{"formula": "Al(110)/LaRh2(110) interface, coincidence cell 2", "xc": "r2SCAN+rVV10", "work of separation [J/m²]": 3.99, "shortest distance across [Å]": 2.36, "contact potential [eV]": 0.335}